With revTPSS, we obtain for Pd3Pt2NiSi3 in Pm (remark: doubtful: it includes the strain energy of another functional's geometry) a formation energy from the elements of -0.73 eV per atom.
Calculations on Sb substituting for Bi in NiAs-type NiBi in P63/mmc (25% Sb) with PBE yield a density of states N(E) averaged over approximately E_F ± 0.4 eV of 0.651 states/eV per atom.